When the reaction [C4H10O3P]H* + HfCl4 → [C4H10O3P]HfCl3* + HCl at a full inhibitor layer of butylphosphonic acid (bound by BuPO3H2 → PC4H10O3* + ½ H2; 5.7 per nm²), less one molecule per cell, on bare Ru(0001) (1.57 nm² cell, gas at 10 Pa) is calculated with transition-state theory on optB88-vdW//r2SCAN+rVV10 (remark: not checked against measurements; a higher saddle may lie on the way; from a constrained structure, not a true saddle; the reference layer relaxed to a lower form; the top may be a constrained point on the way into the layer; with estimated vibrations), the log10 of the net rate per site in s⁻¹ at 150 °C, ignoring competing reactions is -11.5, the log10 of the net rate per site in s⁻¹ at 250 °C, ignoring competing reactions is -9.3 and the log10 of the net rate per site in s⁻¹ at 350 °C, ignoring competing reactions is -7.9.
We ran transition-state theory on optB88-vdW//r2SCAN+rVV10 on the reaction HfI4 → HfI3* + I* at a full inhibitor layer of butylphosphonic acid (bound by BuPO3H2 → PC4H10O3* + ½ H2; 5.4 per nm²) on bare (111) face of copper (1.48 nm² slab cell, gas phase at 10 Pa) (remark: not checked against measurements; a higher saddle may lie on the way; a product has no bond to the surface, and might desorb; a surface atom is drawn up, over an unknown barrier; an inhibitor lifts off the surface, over an unknown barrier; an unconfirmed saddle; includes a rearrangement of the surface; the inhibitors move aside, over an unknown barrier; the product can fall back, so it assumes a further step that takes 1 s; with estimated vibrations) and found that its log10 of the net rate per site in s⁻¹ at 150 °C, ignoring competing reactions is -5.0, its log10 of the net rate per site in s⁻¹ at 250 °C, ignoring competing reactions is -6.6 and its log10 of the net rate per site in s⁻¹ at 350 °C, ignoring competing reactions is -7.7.
We ran transition-state theory on optB88-vdW//r2SCAN+rVV10 on the reaction [C4H9S]* + Mo(PhEt)2 → [C4H9S]Mo(PhEt)* + PhEt (Mo(PhEt)2 = bis(ethylbenzene)molybdenum) at a full inhibitor layer of butanethiol (bound by BuSH → C4H9S* + ½ H2; 6.1 per nm²), less one molecule per cell, on bare (110) face of tungsten (1.48 nm² slab cell, gas phase at 10 Pa) (remark: not checked against measurements; a structure isn't fully relaxed; from a constrained structure, not a true saddle; the final products' energy is unknown; the reference layer relaxed to a lower form; with estimated vibrations) and found that its log10 of the net rate per site in s⁻¹ at 150 °C, ignoring competing reactions is -58.7, its log10 of the net rate per site in s⁻¹ at 250 °C, ignoring competing reactions is -48.1 and its log10 of the net rate per site in s⁻¹ at 350 °C, ignoring competing reactions is -40.8.
When the reaction Ru(tmm)(CO)3 → Ru(tmm)(CO)2* + CO* (Ru(tmm)(CO)3 = tricarbonyl(trimethylenemethane)ruthenium) at a full inhibitor layer of 1-octanethiol (bound by OctSH → C8H17S* + ½ H2; 5.6 per nm²), less one molecule per cell, on bare TiN(100) (1.78 nm² cell, gas at 10 Pa) is calculated with transition-state theory on rev-vdW-DF2//r2SCAN+rVV10 (remark: not checked against measurements; a higher saddle may lie on the way; from a constrained structure, not a true saddle; its electronic state is in doubt; the product can fall back, so it assumes a further step that takes 1 s; the reference layer relaxed to a lower form; with estimated vibrations), the log10 of the net rate per site in s⁻¹ at 150 °C, ignoring competing reactions is -34.7, the log10 of the net rate per site in s⁻¹ at 250 °C, ignoring competing reactions is -30.7 and the log10 of the net rate per site in s⁻¹ at 350 °C, ignoring competing reactions is -27.9.
We ran transition-state theory on r2SCAN+rVV10 on the reaction MoOF3* + H2 → MoHOF2* + HF on amorphous HfO₂ with 6.7 OH/nm², functionalized by O-H* + MoOF₄ → O-MoOF₃* + HF (1.19 nm² slab cell, gas phase at 10 Pa) (remark: not checked against measurements; an unconfirmed saddle; one patch of a glass that a learned potential made; the precursor's own reaction is doubtful; with estimated vibrations) and found that its log10 of the net rate per site in s⁻¹ at 150 °C, ignoring competing reactions is -12.7, its log10 of the net rate per site in s⁻¹ at 250 °C, ignoring competing reactions is -9.2, its log10 of the net rate per site in s⁻¹ at 350 °C, ignoring competing reactions is -6.9 and its log10 of the net rate per site in s⁻¹ at 450 °C, ignoring competing reactions is -5.2.
When the reaction C5H10F3OSi* + H* → C5H11F3OSi at a full inhibitor layer of (dimethylamino)dimethyl(3,3,3-trifluoropropyl)silane (bound by SiMe2(C2H4CF3)(NMe2) + H* → SiC5H10F3* + C2H7N; 2.1 per nm²) on amorphous SiO₂ with 4.1 OH per 100 Å² of surface (supercell area of 1.45 nm²) is calculated with transition-state theory on optB88-vdW//r2SCAN+rVV10 (remark: r2SCAN+rVV10 missed its lab check on layers' densities and losses; no saddle was found; one patch of a glass that a learned potential made; the reference surface relaxed to a lower form; the slab has a lower form), the log10 of the net rate per site in s⁻¹ at 150 °C, ignoring competing reactions is -17.0, the log10 of the net rate per site in s⁻¹ at 250 °C, ignoring competing reactions is -10.0, the log10 of the net rate per site in s⁻¹ at 350 °C, ignoring competing reactions is -5.3 and the log10 of the net rate per site in s⁻¹ at 450 °C, ignoring competing reactions is -1.9.
We ran transition-state theory on ωB97M-V//r2SCAN+rVV10 on the reaction Mo(PhEt)(PhEt·H)* + H2 → MoH(PhEt)* + PhEt·H2 on β-Si3N4(0001) with 6.0 OH and 6.0 NH per nm², carrying the product of O-H* + Mo(PhEt)2 → O-Mo(PhEt)(PhEt·H)* (1.50 nm² slab cell, gas phase at 10 Pa) (remark: not checked against measurements; a higher saddle may lie on the way; a lower path may exist; the reference surface relaxed to a lower form; the slab has a lower form; the surface rearranged as it relaxed; with estimated vibrations) and found that its log10 of the net rate per site in s⁻¹ at 150 °C, ignoring competing reactions is -12.3, its log10 of the net rate per site in s⁻¹ at 250 °C, ignoring competing reactions is -9.3, its log10 of the net rate per site in s⁻¹ at 350 °C, ignoring competing reactions is -7.3 and its log10 of the net rate per site in s⁻¹ at 450 °C, ignoring competing reactions is -5.8.
We ran transition-state theory on r2SCAN+rVV10 on the reaction Hf(NMe2)4 → C8H23HfN4* + H* (by C-H scission, on the surface's metal atoms; Hf(NMe2)4 = tetrakis(dimethylamido)hafnium) at a full inhibitor layer of bis(dimethylamino)dimethylsilane (bound by SiMe2(NMe2)2 → SiC4H12N* + C2H6N*; 1.3 per nm²), less one molecule per cell, on distorted cubic TaN(100), bare (1.54 nm² slab cell, gas phase at 10 Pa) (remark: not checked against measurements; its electronic state is in doubt; the ideal slab's distortion is peculiar to this cell; with estimated vibrations) and found that its log10 of the net rate per site in s⁻¹ at 150 °C, ignoring competing reactions is 4.1, its log10 of the net rate per site in s⁻¹ at 250 °C, ignoring competing reactions is 4.1 and its log10 of the net rate per site in s⁻¹ at 350 °C, ignoring competing reactions is 4.0.
We ran transition-state theory on r2SCAN+rVV10 on the reaction O-H* + WOCl4 → O-WOCl3* + HCl at a full inhibitor layer of (dimethylamino)trimethylsilane (bound by SiMe3(NMe2) + H* → SiC3H9* + C2H7N; 2.7 per nm²), less one molecule per cell, on amorphous Al₂O₃ with 7.2 OH per 100 Å² of surface (1.11 nm² slab cell, gas phase at 10 Pa) (remark: not checked against measurements; one patch of a glass that a learned potential made; the slab has a lower form; with estimated vibrations) and found that its log10 of the net rate per site in s⁻¹ at 250 °C, ignoring competing reactions is 4.1, its log10 of the net rate per site in s⁻¹ at 400 °C, ignoring competing reactions is 4.0 and its log10 of the net rate per site in s⁻¹ at 550 °C, ignoring competing reactions is 3.8.
When the reaction HfCp(NMe2)3 → Hf(C5H5)(NMe2)2* + NMe2* (HfCp(NMe2)3 = (cyclopentadienyl)tris(dimethylamido)hafnium) on bare Pt(111) (1.07 nm² cell, gas at 10 Pa) is calculated with transition-state theory on rev-vdW-DF2//r2SCAN+rVV10 (remark: this method missed its lab check on sticking probabilities; crowded by its periodic images; its electronic state is in doubt; other bonds change too; the product can fall back, so it assumes a further step that takes 1 s; the saddle covers only part of the step; the saddle may be that of another motion), the log10 of the net rate per site in s⁻¹ at 150 °C, ignoring competing reactions is 0.6, the log10 of the net rate per site in s⁻¹ at 250 °C, ignoring competing reactions is 0.7, the log10 of the net rate per site in s⁻¹ at 350 °C, ignoring competing reactions is 0.6 and the log10 of the net rate per site in s⁻¹ at 450 °C, ignoring competing reactions is -1.3.
When the reaction O-H* + Ru(EtCp)2 → O-Ru(EtCp)* + EtCpH (Ru(EtCp)2 = bis(ethylcyclopentadienyl)ruthenium) at a full inhibitor layer of 3-hexyne (bound by hexyne + H* → C6H11*; 2.7 per nm²) on amorphous MoO₃ with 4.1 OH/nm² (model of the native oxide on Mo) (1.46 nm² slab cell, gas phase at 10 Pa) is calculated with transition-state theory on optB88-vdW//r2SCAN+rVV10 (remark: not checked against measurements; a higher saddle may lie on the way; a lower path may exist; from a constrained structure, not a true saddle; one patch of a glass that a learned potential made; with estimated vibrations), the log10 of the net rate per site in s⁻¹ at 150 °C, ignoring competing reactions is -19.6, the log10 of the net rate per site in s⁻¹ at 250 °C, ignoring competing reactions is -16.1 and the log10 of the net rate per site in s⁻¹ at 350 °C, ignoring competing reactions is -13.7.
We ran transition-state theory on optB88-vdW//r2SCAN+rVV10 on the reaction O-[C5H13O2Si]* + HfCl4 → O-HfCl3* + [C5H13O2Si]Cl at a full inhibitor layer of trimethoxy(propyl)silane (bound by Si(nPr)(OMe)3 + H* → SiC5H13O2* + CH4O; 2.0 per nm²) on amorphous WO₃ with 4.1 OH/nm² (model of the native oxide on W) (1.46 nm² slab cell, gas phase at 10 Pa) (remark: not checked against measurements; from a constrained structure, not a true saddle; one patch of a glass that a learned potential made; the separated products may be too high; with estimated vibrations) and found that its log10 of the net rate per site in s⁻¹ at 150 °C, ignoring competing reactions is -20.1, its log10 of the net rate per site in s⁻¹ at 250 °C, ignoring competing reactions is -16.4 and its log10 of the net rate per site in s⁻¹ at 350 °C, ignoring competing reactions is -13.8.